FeLiO3 [Pnna] | HSE06 hybrid DFT (remark: not the ground state) | total magnetic moment per atom: 0.60 μB/atom
ReMnSr2Si2 [P-4m2] | HSE06 hybrid DFT | total magnetic moment per atom: 0.54 μB/atom
NiDySb2 [P4/nmm] | HISS | total magnetic moment per atom: 1.27 μB/atom
Al4PtNiCo10 [Imm2] | WC | total magnetic moment per atom: 0.81 μB/atom
AlCoIr2, (11-20)-oriented slab, about 8 Å thick, with Zn for the outermost Al | DFT (PBEsol) | total magnetic moment per atom: 0.34 μB/atom
Al2NiCo2IrTi2 [P-4m2] | DFT (PBEsol) | total magnetic moment per atom: 0.10 μB/atom
MoMn2Al [P4/mmm], (110) surface, 4.2 Å film | vdW-DF-C09 (remark: doubtful) | total magnetic moment per atom: 0.74 μB/atom
Pr2Ag2O5 [C2/m] | DFT (PBEsol) | total magnetic moment per atom: 0.36 μB/atom